DFT results

rVV10 predicts that C6H6N2O2Te (space group P-1, no. 2) (under 0.5 GPa) has a lowest optical phonon at the zone centre (negative if imaginary) of 36.81 cm⁻¹.

rVV10 gives C4H12F4O2Se2Sn2 (space group P-1, no. 2) (under 1.5 GPa) a lowest optical phonon at the zone centre (negative if imaginary) of 59.71 cm⁻¹.

PBEsol gives Y3As2 (space group R-3m, no. 166) a lowest optical phonon at the zone centre (negative if imaginary) of 79.10 cm⁻¹.

PET-OMat-S (machine-learned potential) predicts that NbPt3 (space group Pm-3m, no. 221) has a lowest optical phonon at the zone centre (negative if imaginary) of 93.78 cm⁻¹.

rev-vdW-DF2 gives KInBiH (space group P3m1, no. 156) a lowest optical phonon at the zone centre (negative if imaginary) of 85.13 cm⁻¹.

rigid-ion Morse (force field) predicts that Ba2ZrGeO6 (space group P4/mmm, no. 123) has a lowest optical phonon at the zone centre (negative if imaginary) of -136.3 cm⁻¹.

SevenNet-l3i5 (machine-learned potential) gives hcp lutetium (uniaxial strain ∥ [11-20]: -1.5%) a lowest optical phonon at the zone centre (negative if imaginary) of 54.11 cm⁻¹.

PET-OMat-S (machine-learned potential) predicts that ordered BaMg2Zn0.5Cd0.5Cu (space group P4mm, no. 99) has a lowest optical phonon at the zone centre (negative if imaginary) of 27.85 cm⁻¹.